DFT results

V2RuIrRh8 (C2/m) (+1.2% shear strain between [100] and [010]) was studied in optB88-vdW, where its density of electronic states g(E) within roughly 0.4 eV on either side of the Fermi level equals 0.945 states/eV per atom. Within DFT-HSE06, Sn3MoSe8 (P3m1) (remark: doubtful: the average over energy may be far from the value at the Fermi level itself, and can even change the other way) is found to have a density of electronic states g(E) within roughly 0.4 eV on either side of the Fermi level of 0.145 states/eV per atom. Within SCAN, ordered V3Te0.5Se0.5 (P3) (under an applied pressure of 6 GPa) is found to have a density of electronic states g(E) within roughly 0.4 eV on either side of the Fermi level of 0.572 states/eV per atom. Within DFT-PBEsol, Si5S6 (C2/m) is found to have a density of electronic states g(E) within roughly 0.4 eV on either side of the Fermi level of 0.286 states/eV per atom. Within DFT-PBEsol, neptunium trihydride (NpH3) (P-3m1) (+3.6% biaxial (0001) strain at constant perpendicular cell length) is found to have a density of electronic states g(E) within roughly 0.4 eV on either side of the Fermi level of 1.198 states/eV per atom and a mean in-plane stress σ_∥ (positive = tensile) of 7.062 GPa. epsilon-elemental iron (parallel spin alignment) was studied in WC, where its density of electronic states g(E) within roughly 0.4 eV on either side of the Fermi level equals 1.243 states/eV per atom and its largest local magnetic moment (spin contribution) equals 0.001 Bohr magnetons. In experiments on Fe (γ (fcc), Fm-3m), the ordered moment is 0.7 μB (for Fe, approximate, metastable γ-Fe at low temperature). Within DFT-HSE06, Co3Cu2AgSb6 (R-3) (on the lattice of Co3AgPd2Sb6) is found to have a density of electronic states g(E) within roughly 0.4 eV on either side of the Fermi level of 0.400 states/eV per atom. Within DFT-PBEsol, InAlCo2O8 (P-1) is found to have a density of electronic states g(E) within roughly 0.4 eV on either side of the Fermi level of 0.524 states/eV per atom, a degree of spin polarisation around E_F of -54.45 % and a largest local magnetic moment (spin contribution) of 0.950 Bohr magnetons. Within DFT-r2SCAN, Co4V3NbSi4 (Pm) is found to have a density of electronic states g(E) within roughly 0.4 eV on either side of the Fermi level of 0.594 states/eV per atom. Within DFT-r2SCAN, W4Ta2C3N3 (P3m1) is found to have a density of electronic states g(E) within roughly 0.4 eV on either side of the Fermi level of 0.222 states/eV per atom, a G_Hill of 244.2 GPa, a VRH Young's modulus of 602.4 GPa, an elastic constant C11 of 691.7 GPa, an elastic constant C12 of 220.5 GPa and an elastic constant C13 of 177.8 GPa. ordered VS0.5Se1.5 (Pmn21) was studied in rev-vdW-DF2, where its density of electronic states g(E) within roughly 0.4 eV on either side of the Fermi level equals 0.623 states/eV per atom, its degree of spin polarisation around E_F equals 3.74 % and its largest local magnetic moment (spin contribution) equals 0.601 Bohr magnetons. Within rev-vdW-DF2, Zr2Hf2S5Te3 (Pm) (uniaxial strain ε = -2.4% along [001]) is found to have a density of electronic states g(E) within roughly 0.4 eV on either side of the Fermi level of 0.194 states/eV per atom, a strain energy per atom of 4.955 meV atom⁻¹ and a σ (uniaxial, tension positive) of -2.508 GPa. Within DFT-r2SCAN, Pd9Ni2Au (P4/mmm) is found to have a density of electronic states g(E) within roughly 0.4 eV on either side of the Fermi level of 1.179 states/eV per atom, a degree of spin polarisation around E_F of -48.59 % and a largest local magnetic moment (spin contribution) of 1.050 Bohr magnetons. InCuAuNi (P42/mmc) was studied in r2SCAN-L, where its density of electronic states g(E) within roughly 0.4 eV on either side of the Fermi level equals 0.423 states/eV per atom. Within rev-vdW-DF2, MoV2WSe8 (Cm) is found to have a density of electronic states g(E) within roughly 0.4 eV on either side of the Fermi level of 0.447 states/eV per atom. MoIrSi (Pnma) was studied in DFT (LDA), where its density of electronic states g(E) within roughly 0.4 eV on either side of the Fermi level equals 0.717 states/eV per atom. Mn2CaN3 (Cmcm) was studied in DFT-PBEsol, where its density of electronic states g(E) within roughly 0.4 eV on either side of the Fermi level equals 0.586 states/eV per atom. TiPt6Ge6 (P6/mmm) was studied in r2SCAN+rVV10 (remark: doubtful: the average over energy may be far from the value at the Fermi level itself, and can even change the other way), where its density of electronic states g(E) within roughly 0.4 eV on either side of the Fermi level equals 0.575 states/eV per atom. FeGaCu2O4 (P-6m2) was studied in DFT-PBEsol, where its density of electronic states g(E) within roughly 0.4 eV on either side of the Fermi level equals 0.367 states/eV per atom, its degree of spin polarisation around E_F equals -91.13 % and its largest local magnetic moment (spin contribution) equals 0.923 Bohr magnetons. AlSn5Co6 (Cmmm) was studied in DFT-HSE06, where its density of electronic states g(E) within roughly 0.4 eV on either side of the Fermi level equals 0.185 states/eV per atom, its degree of spin polarisation around E_F equals 12.37 % and its largest local magnetic moment (spin contribution) equals 1.195 Bohr magnetons. BiLa4Mg4As3O2 (Amm2) was studied in DFT-PBEsol, where its density of electronic states g(E) within roughly 0.4 eV on either side of the Fermi level equals 0.461 states/eV per atom, its G_Hill equals 48.73 GPa, its VRH Young's modulus equals 121.2 GPa, its Poisson's ratio (Voigt–Reuss–Hill average) equals 0.243, its aggregate compressional wave velocity V_P equals 4.766 km/s and its polycrystalline shear wave velocity equals 2.775 km/s. Ni12Zr2Si7 (P-3) (under biaxial strain of -3.6% in the (11-20) plane) was studied in HSEsol, where its density of electronic states g(E) within roughly 0.4 eV on either side of the Fermi level equals 0.333 states/eV per atom. Eu2YAl6Ge6 (P-31m) was studied in DFT-PBEsol, where its density of electronic states g(E) within roughly 0.4 eV on either side of the Fermi level equals 0.924 states/eV per atom, its degree of spin polarisation around E_F equals 78.72 % and its largest local magnetic moment (spin contribution) equals 6.513 Bohr magnetons. Within DFT-HSE06, V2Ca3O7 (I4/mmm) is found to have a density of electronic states g(E) within roughly 0.4 eV on either side of the Fermi level of 0.214 states/eV per atom.